Calculated properties

crystal, case, functional, remark, result
an O vacancy with added NH near the interface of amorphous Al2O3 on amorphous SiO2, 1.2 Å into the amorphous Al2O3 from interface 1, DFT-HSE06, one site in one model; the passivant doesn't stay bonded at the defect; this method missed its lab check, isotropic N-14 hyperfine coupling of the atom with the most spin (charge state +1) 23.1 MHz
Al(CH2CHCH2)I2* dissociation to AlI2* + CH2CHCH2* on NiAl(100)-Al, -, harmonic transition-state theory on r2SCAN+rVV10//rev-vdW-DF2, the same calculation in rev-vdW-DF2 missed its lab check on barriers; an adsorbate has partly split, "log10 of the backward rate constant in s⁻¹ (300 °C, per site at unit coverages) 6.7"
a-In–Ga–Zn–O with cation ratio In:Ga:Zn = 1:1:2, "O atom (bonded to 1 In, 1 Ga and 2 Zn at 1.85 to 2.31 Å), melt-quench model no. 8, without defects", HSE06 on r2SCAN geometries, such values missed their lab check; a learned potential made the glass, quadrupole coupling C_Q of ¹⁷O -3.62 MHz
Al(C2H5)(acac) adsorbed on Al/Cu-terminated θ-CuAl2(101), acac: acetylacetonate, rev-vdW-DF2, -, net Bader charge on the adsorbate -0.99 e; work function change on adsorption (one adsorbate per 1.88 nm²) -0.38 eV; highest harmonic wavenumber of the adsorbate 3062 cm-1
amorphous Ga-Zn oxide (Ga:Zn = 1:1), "Ga atom (bonded to 4 O; 3.78 Å from the defect) at an O vacancy (charge 0; the missing O was bonded to 1 Ga and 3 Zn; nearest metals Zn at 1.5 Å, Zn at 1.6 Å, Zn at 1.9 Å, Ga at 1.9 Å and Zn at 3.7 Å)", DFT-r2SCAN, not checked against measurements; a learned potential made the glass; with the core hole its sign may differ, initial-state Ga 1s binding-energy shift (relative to its element's mean in the defect-free film) -0.09 eV; initial-state Ga 1s binding-energy shift (relative to the same atom without the defect) 0.20 eV
gas-phase oxidative addition NbHCp2 + SiH4 → NbH2(SiH3)Cp2, -, r2SCAN-D4//ωB97X-D3(BJ), the same calculation in ωB97M-V missed its lab check on transition metals' reaction enthalpies, reaction enthalpy at 298 K -121.8 kJ/mol
Mo_3 cluster on the bare (0001) surface of hexagonal La2O3, "adsorption only, no surface reaction", DFT-PBEsol, the same calculation in r2SCAN+rVV10 missed its lab check, energy of the heaped or upright form less the flat-lying form 1.50 eV
SiO2, "recoiling Si atom, α-quartz structure, bonded to 4 O, 180-atom cell at 0 K, kicked about 3° off [10-10], 50° from pointing at a bonded neighbour, on a line that passes 1.0 Å from the O atom 4.0 Å ahead, one trajectory after a recoil of 35.7 eV", DFT-r2SCAN, not checked against measurements, potential energy over the perfect crystal's (at the trajectory's highest frame) 26.92 eV
slab of GaN(10-10) with one OH adsorbed at each top-layer Ga site and one H at each top-layer N site, "etch step *NH + HF(g) → F (on 1 Ga) + *NH-H (HF splitting its H-F bond), 0.99 nm² slab model", transition-state theory on r2SCAN+rVV10, not checked against measurements, "log10 of the rate of crossing the barrier in s⁻¹ (from the gas at 1 Torr, per free site, 250 °C) -6.1; log10 of the rate of crossing the barrier in s⁻¹ (from the gas at 1 Torr, per free site, 600 °C) -2.7; log10 of the rate constant of crossing the barrier in s⁻¹ (from the adsorbed state, 25 °C) -16.4; log10 of the rate constant of crossing the barrier in s⁻¹ (from the adsorbed state, 250 °C) -3.9; log10 of the rate constant of crossing the barrier in s⁻¹ (from the adsorbed state, 600 °C) 2.7"
gas-phase protolysis MoHCp2F + HF → MoCp2F2 + H2, -, ωB97M-V//ωB97X-D3(BJ), this method missed its lab check on transition metals' reaction enthalpies, reaction enthalpy at 298 K -13.1 kJ/mol; Gibbs energy of reaction at 100 °C and 1 bar -2.3 kJ/mol; Gibbs energy of reaction at 200 °C and 1 bar 0.4 kJ/mol; Gibbs energy of reaction at 300 °C and 1 bar 2.9 kJ/mol; Gibbs energy of reaction at 400 °C and 1 bar 5.2 kJ/mol
amorphous Ta2O5 surface with a coverage of 4.7 OH/nm², "etch step *Ta + *OH + HF(g) + H2O(g) → *Ta-F + H2O(g) + H2O(g) (HF turning OH into H2O, with H2O as the proton's relay), at a site with one Ta that starts bonded to O at 1.88, O at 1.89, O at 1.90, O at 1.91 and O at 2.05 Å, 1.27 nm² cell", transition-state theory on r2SCAN+rVV10, "not checked against measurements; one patch of a glass that a learned potential made; the products lie above the transition state; the saddle may be that of another motion; the surface is metastable, as it has a lower form", "log10 of the rate constant of crossing the barrier in s⁻¹ (from the adsorbed state, 25 °C) 6.1; log10 of the rate constant of crossing the barrier in s⁻¹ (from the adsorbed state, 250 °C) 8.5; log10 of the rate constant of crossing the barrier in s⁻¹ (from the adsorbed state, 600 °C) 9.8"
"thermal ALD of HfN on Hf/N-terminated HfN(100) from HfCl4, then (CH3)2NNH2", "doses: 10 Pa for 2 s then 100 Pa for 10 s, with 5 s purges", a mean-field microkinetic model on optB88-vdW//rev-vdW-DF2 (worse than guessing on published processes), "this model missed its lab check; the model lacks some of a nitride's states, so a lack of growth may be false; no growth of HfN; that may be false, as this functional puts deposition too far uphill", net Hf growth per cycle (400 °C) 0.0078 atoms/nm²; net N growth per cycle (400 °C) 0.010 atoms/nm²